Simulation summary

| compound | case | theory | remark | result |
|---|---|---|---|---|
| amorphous phase of InGaZnO4 (3 K/ps quench) | O atom (bonded to 1 In and 3 Zn; 3.49 Å from the defect) at an O vacancy with one H 2.2 Å away (charge -1; as H on metal; the missing O was bonded to 2 Ga and 1 Zn; the metals nearest to the vacant site are Ga at 1.6 Å, Ga at 1.6 Å, Zn at 2.1 Å, Ga at 3.2 Å and Zn at 3.4 Å) | HSE06 on r²SCAN geometries | such values missed their lab check; a learned potential made the glass; metals trap two of the electrons, and in HSE06 such forms are almost never as stable as charge +1; the sign means little, as η is near 1 | ¹⁷O C_Q -1.01 MHz |
| α-cristobalite SiO2(101) with 4.9 Q3 silanols (single Si-OH) per nm² | reaction O-Fe(C5H5)* + N2H4 → O-Fe(NHNH2)* + CpH (co-reactant's ligand exchange; following O-H* + FeCp2 → O-Fe(C5H5)* + CpH; the grafted Fe is bonded to one O and one OH of the surface), 1.63 nm² slab cell | transition-state theory on HSE06-D3(BJ)//r²SCAN+rVV10 | r2SCAN+rVV10 missed its lab check on barriers; a lower path may exist; the products lie above the transition state | log10 of the reaction rate per free site in s⁻¹ from the gas at 1 Torr and 200 °C -2.8; log10 of the reaction rate per free site in s⁻¹ from the gas at 1 Torr and 300 °C -2.2; log10 of the reaction rate per free site in s⁻¹ from the gas at 1 Torr and 400 °C -1.7; log10 of the surface reaction rate constant in s⁻¹, starting from the adsorbed state, at 100 °C -5.9; log10 of the surface reaction rate constant in s⁻¹, starting from the adsorbed state, at 200 °C -2.1; log10 of the surface reaction rate constant in s⁻¹, starting from the adsorbed state, at 300 °C 0.4 |